GGA-PBEsol predicts that YAuLi in Cm, No. 8 has a density of states N(E) averaged over approximately EF ± 0.4 eV of 0.723 states/eV per atom and a maximum zone-centre phonon frequency ω_max of the modelled cell of 417.3 1/cm. r2SCAN+rVV10 predicts that TiMo3S5Se3 in P3m1 (on the lattice of TiSn3S5Se3) has a density of states N(E) averaged over approximately EF ± 0.4 eV of 0.604 states/eV per atom, a spin polarisation in the vicinity of the Fermi level of 46.87 % and a max. atomic spin moment ms of 1.758 Bohr magnetons. GGA-PBEsol gives YNi2Si2 in I4/mmm, No. 139 a density of states N(E) averaged over approximately EF ± 0.4 eV of 0.652 states/eV per atom and a maximum zone-centre phonon frequency ω_max of the modelled cell of 407.3 1/cm. HSE predicts that Cd2Cu5O7 in R3m, No. 160 has a density of states N(E) averaged over approximately EF ± 0.4 eV of 0.566 states/eV per atom. BEEF-vdW gives Hf6MoWCo4 in I4/mmm, No. 139 a density of states N(E) averaged over approximately EF ± 0.4 eV of 0.884 states/eV per atom, a Hill shear modulus of 59.00 GPa, a VRH-averaged elastic modulus E of 157.9 GPa, a c11 of 257.1 GPa, a c12 of 131.2 GPa and a c13 of 105.7 GPa. LDA predicts that LaCo2SiGe in I4mm, No. 107 has a density of states N(E) averaged over approximately EF ± 0.4 eV of 0.839 states/eV per atom. LDA gives La2In3GaAl4 in Amm2, No. 38 a density of states N(E) averaged over approximately EF ± 0.4 eV of 0.451 states/eV per atom and a mixing energy relative to LaGa2Al2 and LaIn2Al2 in the I4/mmm structure of 1.863 meV per atom. vdW-DF-cx gives FeCoNiPt in Pmmm a density of states N(E) averaged over approximately EF ± 0.4 eV of 0.882 states/eV per atom, a spin polarisation in the vicinity of the Fermi level of -33.49 % and a max. atomic spin moment ms of 2.834 Bohr magnetons. GGA-PBEsol gives Ni2AuCu in C2/m, No. 12 (remark: doubtful) a density of states N(E) averaged over approximately EF ± 0.4 eV of 1.214 states/eV per atom. r²SCAN predicts that Fe2AlGe in P4/mmm, No. 123 has a density of states N(E) averaged over approximately EF ± 0.4 eV of 0.769 states/eV per atom, a spin polarisation in the vicinity of the Fermi level of -30.14 %, a max. atomic spin moment ms of 0.177 Bohr magnetons and a mixing energy relative to FeAl and FeGe in the Pm-3m structure of -71.74 meV per atom. WC gives Zr2Co in I4/mcm, No. 140 a density of states N(E) averaged over approximately EF ± 0.4 eV of 1.132 states/eV per atom. vdW-DF2 gives In5Al2As4Bi3 in R3m, No. 160 a density of states N(E) averaged over approximately EF ± 0.4 eV of 0.101 states/eV per atom.